Computed values

am-InGaZnO$_{4}$, O atom (bonded to 2 In, 1 Ga and 1 Zn; 3.81 Å from the defect) at interstitial H (charge -1; as H on metal; nearest metals Zn at 1.6 Å, Ga at 1.8 Å, Ga at 2.7 Å, In at 3.1 Å and Ga at 3.3 Å) by LAK on r2SCAN geometries (remark: such values missed their lab check; a learned potential made the glass; usually not the lowest form at this charge) => NQCC C_Q for ¹⁷O -3.19 MHz